a layer of atomically adsorbed N on θ-CuAl2(101) terminated by both Al and Cu (in-plane cell area 1.41 nm²) was studied in rev-vdW-DF2 (remark: not checked against measurements; the surface itself rearranges; lies above a mixture of thinner and denser layers in rev-vdW-DF2), where its average formation energy per adsorbate at a coverage of 8.5 nm⁻², relative to gas-phase N2 equals -1.03 eV.